First-principles data

## monoclinic ScLuSi₂O₇ [C2, no. 5], under biaxial strain of +1.5% in the (001) plane
vdW-DF-cx results
remark: doubtful
directionally averaged hole effective mass (harmonic mean): 2.946 m_0

## monoclinic Cd₇SSe₃Te₃ [Cm, no. 8]
DFT-r2SCAN results
density: 6.791 g cm⁻³
average nearest-neighbour interatomic distance: 2.772 Å
unit cell dimension a: 13.09 Å
unit cell dimension b: 5.860 Å
cell length c: 9.264 Å
∠(a, c) of the conventional cell: 97.99 °

## trigonal In₂CuAu [P3̄m1, no. 164]
DFT-PBE results
calculated bandgap energy: 0.00 eV

## trigonal ordered InAs₀.₅P₀.₅ [P3m1, no. 156], +2% biaxial strain in (0001), no Poisson relaxation
DFT-PBEsol results
E(ε) − E(0): 9.167 meV atom⁻¹
average in-plane stress (tensile positive): 2.646 GPa

## tetragonal InAg [P4/mmm, no. 123], under biaxial strain of +1% in the (100) plane
DFT-PBE results
D(E) averaged from about 0.2 eV below to about 0.2 eV above EF: 0.330 states/eV per atom
average electron speed at the Fermi level: 11.93 10⁵ m/s
average in-plane stress (tensile positive): 0.312 GPa

## orthorhombic CaCO₃ [Pnma, no. 62]
DFT-PBE results
remark: doubtful
directionally averaged hole effective mass (harmonic mean): 2.867 m_0

## layered perovskite Ta₂SrLi₂O₇ [I4/mmm, no. 139]
DFT-PBE results
remark: without LO-TO splitting
highest phonon wavenumber at q = 0 (without LO–TO splitting): 755 cm⁻¹

## cubic ordered MgHf₀.₅Ti₀.₅O₃ [Fm3̄m, no. 225]
r2SCAN+rVV10 results
calculated Eg^dir: 1.837 eV

## RuV3O9 [C2/c]
PBE+U results
maximum atom-resolved spin moment: 0.780 μ_B

## monoclinic W₂GaCuO₈ [P2, no. 3]
CHGNet 0.3.0 (machine-learned potential) results
bulk elastic modulus: 133 GPa

## monoclinic V₂WNbO₈ [P2/m, no. 10], uniaxial strain ε = +2% along [100]
DFT-PBE results
net magnetization: 0.34 μB per atom

## rhombohedral V₃Nb₃As₂ [R32, no. 155]
SevenNet-l3i5 (machine-learned potential) results
bulk elastic modulus: 212 GPa